Crystal & Space group & Case & experimental value & Functional & Remark & Result \\
\hline
Ca2MgRhO6 & R-3 & - & - & DFT-r2SCAN & - & mass density 4.401 g cm⁻³; mean nearest-neighbor separation 2.011 Å; unit-cell edge length a 5.504 Å; c lattice constant 13.09 Å; mean Ca-site bond distance (CN = 12) 2.743 Å \\
Co$_{4}$IrZr & #216 & uniaxial strain ε = +1.5% along [001] & - & DFT-PBEsol & - & mass density 11.48 g cm⁻³; mean nearest-neighbor separation 2.476 Å; d$_{min}$(Ir–first shell) 2.760 Å; distance from iridium to the furthest atom in its first coordination sphere 2.901 Å; mean lateral strain ε$_{lat}$ -0.492 % \\
RbCaCl3 & P4/mbm & - & - & DFT-HSE06 & - & mass density 2.501 g cm⁻³; mean nearest-neighbor separation 2.863 Å; unit-cell edge length a 7.501 Å; c lattice constant 5.472 Å; mean Ca-site bond distance (CN = 6) 2.729 Å \\
C2Cl4N3Sb & Cmcm & - & - & r²SCAN+D3(BJ) & - & mass density 2.678 g cm⁻³; mean nearest-neighbor separation 1.663 Å; unit-cell edge length a 7.608 Å; lattice parameter b 13.46 Å; c lattice constant 7.981 Å; mean Sb-site bond distance (CN = 2) 2.028 Å \\
Sn2C3 & Imm2 & - & - & r²SCAN+rVV10 & - & mass density 6.715 g cm⁻³; mean nearest-neighbor separation 1.987 Å; unit-cell edge length a 2.950 Å; lattice parameter b 2.956 Å; c lattice constant 31.02 Å; average distance from the Sn site to its first coordination shell 2.541 Å \\
AuLiH$_{2}$S$_{2}$ & #6 & - & - & DFT-r2SCAN & - & mass density 4.560 g cm⁻³; mean nearest-neighbor separation 1.704 Å; unit-cell edge length a 4.782 Å; lattice parameter b 4.217 Å; c lattice constant 4.887 Å; conventional unit cell angle β 93.76 degrees \\
FeCuCaP$_{2}$ & #119 & - & - & DFT-PBEsol & not the ground state & mass density 5.099 g cm⁻³; mean nearest-neighbor separation 2.426 Å; unit-cell edge length a 3.856 Å; c lattice constant 9.698 Å; mean Cu-site bond distance (CN = 4) 2.288 Å \\
MnScCl$_{5}$ & #15 & - & - & DFT-PBEsol & - & mass density 2.408 g cm⁻³; mean nearest-neighbor separation 2.364 Å; unit-cell edge length a 9.722 Å; lattice parameter b 9.489 Å; c lattice constant 9.573 Å; conventional unit cell angle β 120.1 degrees \\
C15 Zn$_{2}$Zr & #227 & - & density = 7.16 g/cm³ (cubic), a = 7.396 Å (MgCu2 (C15) type, at 35 at.% Zr) & DFT-r2SCAN & - & mass density 7.447 g cm⁻³; mean nearest-neighbor separation 2.746 Å; unit-cell edge length a 7.343 Å; mean Zn-site bond distance (CN = 6) 2.596 Å \\
trigonal Te & P3221 & - & density = 6.24 g/cm³ (hexagonal-rhombohedral, 293 K), a = 4.46 Å (trigonal) & DFT-PBEsol & - & mass density 6.611 g cm⁻³; mean nearest-neighbor separation 2.906 Å; unit-cell edge length a 4.319 Å; c lattice constant 5.953 Å; mean Te-site bond distance (CN = 6) 3.201 Å \\
Al3Ga3N5As & P3m1 & - & - & DFT-r2SCAN & - & mass density 4.610 g cm⁻³; mean nearest-neighbor separation 1.952 Å; unit-cell edge length a 3.101 Å; c lattice constant 18.82 Å; mean Al-site bond distance (CN = 4) 1.888 Å \\
Ni$_{8}$RhFe$_{3}$ & #12 & - & - & DFT-PBEsol & - & mass density 9.355 g cm⁻³; mean nearest-neighbor separation 2.465 Å; unit-cell edge length a 8.661 Å; lattice parameter b 4.974 Å; c lattice constant 6.098 Å; conventional unit cell angle β 90.43 degrees \\
AlIrTiCa & #129 & - & - & DFT-r2SCAN & - & mass density 7.353 g cm⁻³; mean nearest-neighbor separation 2.750 Å \\
ordered Zn$_{0.875}$Mg$_{0.125}$Se$_{0.875}$Te$_{0.125}$ & #156 & - & - & DFT-HSE06 & - & mass density 4.977 g cm⁻³; mean nearest-neighbor separation 2.485 Å; unit-cell edge length a 4.086 Å; c lattice constant 26.82 Å; mean Mg-site bond distance (CN = 4) 2.543 Å \\
ZrTaW & Imma & - & - & DFT-r2SCAN & - & mass density 13.05 g cm⁻³; mean nearest-neighbor separation 2.864 Å; unit-cell edge length a 5.363 Å; lattice parameter b 5.604 Å; c lattice constant 7.722 Å; mean Ta-site bond distance (CN = 6) 2.758 Å \\
Re$_{3}$TaTi & #42 & - & - & DFT-r2SCAN & - & mass density 16.92 g cm⁻³; mean nearest-neighbor separation 2.672 Å; unit-cell edge length a 3.125 Å; lattice parameter b 4.521 Å; c lattice constant 21.89 Å; average distance from the Re site to its first coordination shell 2.803 Å \\
ordered NiCd$_{0.5}$Zn$_{0.5}$Se$_{2}$ & #121 & - & - & DFT-r2SCAN & - & mass density 5.821 g cm⁻³; mean nearest-neighbor separation 2.374 Å; unit-cell edge length a 5.731 Å; c lattice constant 10.62 Å; mean Ni-site bond distance (CN = 4) 2.317 Å \\
BaBiSbO6 & P312 & - & - & DFT-r2SCAN & - & mass density 6.245 g cm⁻³; mean nearest-neighbor separation 2.096 Å; unit-cell edge length a 5.475 Å; c lattice constant 5.778 Å; mean Sb-site bond distance (CN = 6) 2.003 Å \\
Al$_{2}$Mn$_{3}$B$_{2}$ & #65 & antiferromagnetic order between adjacent (001) planes & - & DFT-PBEsol & - & mass density 5.820 g cm⁻³; mean nearest-neighbor separation 2.107 Å \\
Zn$_{3}$Hg$_{3}$CdSe$_{7}$ & #160 & - & - & DFT-r2SCAN & - & mass density 6.557 g cm⁻³; mean nearest-neighbor separation 2.541 Å; unit-cell edge length a 4.197 Å; c lattice constant 72.89 Å; mean Se-site bond distance (CN = 4) 2.585 Å \\
Li$_{2}$Se & #224 & - & Li2Se (Fm-3m): density = 2.91 g/cm³ & DFT-PBEsol & - & mass density 1.879 g cm⁻³ \\
Ge$_{2}$CdS$_{2}$Te & #164 & - & - & DFT-r2SCAN & - & mass density 5.600 g cm⁻³; mean nearest-neighbor separation 2.780 Å; unit-cell edge length a 3.996 Å; c lattice constant 9.638 Å; mean Cd-site bond distance (CN = 6) 2.764 Å \\
Ga$_{3}$Fe$_{4}$Ge & #123 & - & - & DFT-PBEsol & - & mass density 9.061 g cm⁻³; mean nearest-neighbor separation 2.457 Å; unit-cell edge length a 2.848 Å; c lattice constant 11.41 Å; mean Ga-site bond distance (CN = 8) 2.479 Å \\
Ir$_{2}$MnMo & #123 & - & - & DFT-PBEsol & - & mass density 16.35 g cm⁻³; mean nearest-neighbor separation 2.676 Å; unit-cell edge length a 3.797 Å; c lattice constant 3.772 Å; mean Mo-site bond distance (CN = 12) 2.679 Å \\
In$_{3}$Al$_{4}$AsBi$_{6}$ & #160 & - & - & DFT-r2SCAN & - & mass density 6.324 g cm⁻³; mean nearest-neighbor separation 2.756 Å; unit-cell edge length a 4.552 Å; c lattice constant 78.20 Å; mean Bi-site bond distance (CN = 4) 2.804 Å \\
SnTe & #109 & - & SnTe (NaCl structure, Fm-3m): density = 6.51 g/cm³ & DFT-r2SCAN & - & mass density 6.183 g cm⁻³; mean nearest-neighbor separation 3.218 Å; unit-cell edge length a 4.181 Å; c lattice constant 15.13 Å; mean Sn-site bond distance (CN = 6) 3.235 Å \\
Co3AlCu3 & Imm2 & - & - & DFT-PBEsol & - & mass density 8.309 g cm⁻³; mean nearest-neighbor separation 2.447 Å; unit-cell edge length a 2.540 Å; lattice parameter b 3.533 Å; c lattice constant 17.56 Å; mean Al-site bond distance (CN = 12) 2.550 Å \\
PbAg$_{4}$GeSe$_{2}$Te$_{4}$ & #8 & - & - & DFT-r2SCAN & - & mass density 6.540 g cm⁻³; mean nearest-neighbor separation 2.635 Å; unit-cell edge length a 7.397 Å; lattice parameter b 13.64 Å; c lattice constant 7.181 Å; conventional unit cell angle β 104.8 degrees \\
Cs$_{3}$AsO$_{4}$ & #44 & - & - & DFT-HSE06 & - & mass density 4.555 g cm⁻³; mean nearest-neighbor separation 2.132 Å; unit-cell edge length a 6.474 Å; lattice parameter b 8.925 Å; c lattice constant 6.784 Å; mean As-site bond distance (CN = 4) 1.703 Å \\
Ni$_{4}$V$_{3}$Ta & #25 & - & - & DFT-r2SCAN & - & mass density 9.461 g cm⁻³; mean nearest-neighbor separation 2.448 Å; unit-cell edge length a 3.006 Å; lattice parameter b 6.010 Å; c lattice constant 5.523 Å; mean Ni-site bond distance (CN = 14) 2.683 Å \\
MnNbTa & #74 & antiferromagnetic order between adjacent (001) planes & - & DFT-PBEsol & - & mass density 11.75 g cm⁻³; mean nearest-neighbor separation 2.624 Å \\
AlW$_{2}$Nb & #141 & - & - & DFT-r2SCAN & - & mass density 12.56 g cm⁻³; mean nearest-neighbor separation 2.729 Å; unit-cell edge length a 6.501 Å; c lattice constant 12.20 Å \\